Within r2SCAN (VASP), an interstitial lithium atom at a (0001) triple Shockley fault (3SSF) with (5,3) stacking in carborundum (SiC) (P63mc) (4H polytype, Zhdanov numbers counted towards the Si face, charge +1) (remark: not checked against measurements; uncertain by about 0.01 eV from the potential step across the fault) is found to have a ΔE_seg (most stable site in or adjacent to the polar fault vs. the side where the guest is lower in energy, < 0 if bound) of 0.066 eV.